Calculated properties

[r2SCAN] tetragonal Cu₃La₂NiSb₄ (space group P4̄m2, no. 115): n(Cu 3d) per atom summed over filled states = 9.7, barycentre of the filled part of the Cu 3d band referenced to the Fermi energy = -3.72 eV, n(Sb 5s) per atom summed over filled states = 1.6, barycentre of the filled part of the Sb 5s band referenced to the Fermi energy = -10.06 eV, n(Sb 5p) per atom summed over filled states = 3.7, barycentre of the filled part of the Sb 5p band referenced to the Fermi energy = -3.78 eV
[r2SCAN] orthorhombic Au₄Ca₂Sr (space group Immm, no. 71): n(Au 5d) per atom summed over filled states = 9.8, barycentre of the filled part of the Au 5d band referenced to the Fermi energy = -4.62 eV
[r2SCAN] hexagonal Ti₃Zr₄ (space group P6₃/m, no. 176): n(Zr 4d) per atom summed over filled states = 3.2, barycentre of the filled part of the Zr 4d band referenced to the Fermi energy = -1.53 eV, n(Ti 3d) per atom summed over filled states = 2.8, barycentre of the filled part of the Ti 3d band referenced to the Fermi energy = -1.28 eV
[r2SCAN] cubic PdPtV₆ (space group Pm3̄, no. 200): n(V 3d) per atom summed over filled states = 3.9, barycentre of the filled part of the V 3d band referenced to the Fermi energy = -1.72 eV, n(Pd 4d) per atom summed over filled states = 9.1, barycentre of the filled part of the Pd 4d band referenced to the Fermi energy = -4.45 eV, n(Pt 5d) per atom summed over filled states = 8.8, barycentre of the filled part of the Pt 5d band referenced to the Fermi energy = -4.82 eV
[r2SCAN] trigonal Ag₃Ga₄Zn₂ (space group P3m1, no. 156): n(Ag 4d) per atom summed over filled states = 9.8, barycentre of the filled part of the Ag 4d band referenced to the Fermi energy = -5.43 eV, n(Zn 3d) per atom summed over filled states = 10, barycentre of the filled part of the Zn 3d band referenced to the Fermi energy = -7.68 eV, n(Ga 4s) per atom summed over filled states = 1.3, barycentre of the filled part of the Ga 4s band referenced to the Fermi energy = -5.84 eV
[r2SCAN] trigonal CaO₆PtTe (space group P312, no. 149): n(Pt 5d) per atom summed over filled states = 7.6, Pt 5d-band center vs. VBM (occupied states) = -3.47 eV, n(Te 5s) per atom summed over filled states = 0.8, Te 5s-band center vs. VBM (occupied states) = -9.91 eV, n(Te 5p) per atom summed over filled states = 1.2, Te 5p-band center vs. VBM (occupied states) = -5.99 eV
[r²SCAN+rVV10] rhombohedral Br₆K₂ScTl (space group R3, no. 146): n(K 3p) per atom summed over filled states = 6.0, K 3p-band center vs. VBM (occupied states) = -12.37 eV, n(Tl 6s) per atom summed over filled states = 1.9, Tl 6s-band center vs. VBM (occupied states) = -3.28 eV, n(Tl 6p) per atom summed over filled states = 0.8, n(Sc 3d) per atom summed over filled states = 1.5
[r²SCAN+rVV10] monoclinic C₁₂H₁₂Cl₂N₂Pt (space group C2/c, no. 15): n(N 2p) per atom summed over filled states = 3.4, N 2p-band center vs. VBM (occupied states) = -5.68 eV, n(H 1s) per atom summed over filled states = 0.7, H 1s-band center vs. VBM (occupied states) = -5.59 eV, n(Pt 5d) per atom summed over filled states = 8.5, Pt 5d-band center vs. VBM (occupied states) = -1.58 eV
[r2SCAN] Nb15MoO40F (space group C2): n(F 2p) per atom summed over filled states = 5.5, F 2p-band center vs. VBM (occupied states) = -6.46 eV
[r²SCAN+U] Mn5V2O8(OH)4 (space group C2/m): n(Mn 3d) per atom summed over filled states = 5.1, Mn 3d-band center vs. VBM (occupied states) = -2.78 eV, n(V 3d) per atom summed over filled states = 2.9, V 3d-band center vs. VBM (occupied states) = -4.78 eV, n(O 2p) per atom summed over filled states = 5.0, O 2p-band center vs. VBM (occupied states) = -4.23 eV
[r2SCAN] monoclinic AgCa₄Ni (space group C2/c, no. 15): n(Ni 3d) per atom summed over filled states = 9.2, barycentre of the filled part of the Ni 3d band referenced to the Fermi energy = -1.54 eV, n(Ag 4d) per atom summed over filled states = 9.9, barycentre of the filled part of the Ag 4d band referenced to the Fermi energy = -5.10 eV
[r2SCAN] Sc3RhGa5 (space group P-62m): n(Ga 4p) per atom summed over filled states = 2.4, barycentre of the filled part of the Ga 4p band referenced to the Fermi energy = -3.00 eV
[r²SCAN+rVV10] rhombohedral CdCl₂ (space group R3̄m, no. 166): n(Cd 4d) per atom summed over filled states = 10, Cd 4d-band center vs. VBM (occupied states) = -6.41 eV, n(Cl 3p) per atom summed over filled states = 5.6, Cl 3p-band center vs. VBM (occupied states) = -1.41 eV
[r2SCAN] tetragonal CuPd₅Sc₄ (space group P4/mmm, no. 123): n(Sc 3d) per atom summed over filled states = 1.7, barycentre of the filled part of the Sc 3d band referenced to the Fermi energy = -2.48 eV, n(Pd 4d) per atom summed over filled states = 9.3, barycentre of the filled part of the Pd 4d band referenced to the Fermi energy = -3.58 eV, n(Cu 3d) per atom summed over filled states = 9.8, barycentre of the filled part of the Cu 3d band referenced to the Fermi energy = -2.39 eV
[r²SCAN+U] CrO(PO4) (space group P-1): n(Cr 3d) per atom summed over filled states = 3.9, Cr 3d-band center vs. VBM (occupied states) = -4.03 eV, n(P 3p) per atom summed over filled states = 1.0, P 3p-band center vs. VBM (occupied states) = -5.44 eV, n(O 2p) per atom summed over filled states = 4.8, O 2p-band center vs. VBM (occupied states) = -3.26 eV
[r²SCAN+U] monoclinic Cr₂FeKO₈ (space group C2/m, no. 12): n(K 3p) per atom summed over filled states = 6.0, K 3p-band center vs. VBM (occupied states) = -10.83 eV, n(Fe 3d) per atom summed over filled states = 5.6, Fe 3d-band center vs. VBM (occupied states) = -5.61 eV, n(Cr 3d) per atom summed over filled states = 3.9, Cr 3d-band center vs. VBM (occupied states) = -3.72 eV
[r²SCAN+U] cubic Au₃Co₄O₁₂Y (space group Im3̄, no. 204): n(Y 4d) per atom summed over filled states = 1.1, Y 4d-band center vs. VBM (occupied states) = -3.44 eV, n(Co 3d) per atom summed over filled states = 7.1, Co 3d-band center vs. VBM (occupied states) = -2.61 eV, n(Au 5d) per atom summed over filled states = 8.8, Au 5d-band center vs. VBM (occupied states) = -3.68 eV
[r2SCAN] tetragonal InRu₅Ti₄ (space group P4/mmm, no. 123): n(Ti 3d) per atom summed over filled states = 2.7, barycentre of the filled part of the Ti 3d band referenced to the Fermi energy = -2.41 eV, n(Ru 4d) per atom summed over filled states = 7.4, barycentre of the filled part of the Ru 4d band referenced to the Fermi energy = -2.51 eV, n(In 5s) per atom summed over filled states = 1.0, barycentre of the filled part of the In 5s band referenced to the Fermi energy = -6.60 eV
[r2SCAN] CaAgScSe3 (space group P21/m): n(Ag 4d) per atom summed over filled states = 9.8, Ag 4d-band center vs. VBM (occupied states) = -4.46 eV, n(Sc 3d) per atom summed over filled states = 1.6, n(Se 4p) per atom summed over filled states = 5.0, Se 4p-band center vs. VBM (occupied states) = -2.72 eV
[r2SCAN] tetragonal Cs₂F₅HfKO (space group I4mm, no. 107): n(O 2p) per atom summed over filled states = 5.0, O 2p-band center vs. VBM (occupied states) = -0.22 eV, n(F 2p) per atom summed over filled states = 5.7, F 2p-band center vs. VBM (occupied states) = -3.33 eV
[r2SCAN] hexagonal AsC₂SbV₄ (space group P6̄m2, no. 187): n(V 3d) per atom summed over filled states = 3.9, barycentre of the filled part of the V 3d band referenced to the Fermi energy = -2.71 eV, n(C 2p) per atom summed over filled states = 3.4, barycentre of the filled part of the C 2p band referenced to the Fermi energy = -4.46 eV, n(Sb 5s) per atom summed over filled states = 1.6, barycentre of the filled part of the Sb 5s band referenced to the Fermi energy = -10.19 eV
[r²SCAN+rVV10] orthorhombic MnS₃Sn₂ (space group Pnma, no. 62): n(Mn 3d) per atom summed over filled states = 5.3, Mn 3d-band center vs. VBM (occupied states) = -3.16 eV, n(Sn 5s) per atom summed over filled states = 1.9, Sn 5s-band center vs. VBM (occupied states) = -5.99 eV, n(Sn 5p) per atom summed over filled states = 1.7, n(S 3p) per atom summed over filled states = 4.8
[r2SCAN] beta-O₇P₂Sn₂: n(Sn 5s) per atom summed over filled states = 1.7, Sn 5s-band center vs. VBM (occupied states) = -3.26 eV, n(Sn 5p) per atom summed over filled states = 1.0, Sn 5p-band center vs. VBM (occupied states) = -3.48 eV, n(P 3p) per atom summed over filled states = 1.1, P 3p-band center vs. VBM (occupied states) = -6.26 eV
[r2SCAN] Sr2Rh4SnSb3 (space group P-4m2): n(Sb 5s) per atom summed over filled states = 1.6, barycentre of the filled part of the Sb 5s band referenced to the Fermi energy = -10.14 eV, n(Sb 5p) per atom summed over filled states = 3.5, barycentre of the filled part of the Sb 5p band referenced to the Fermi energy = -3.69 eV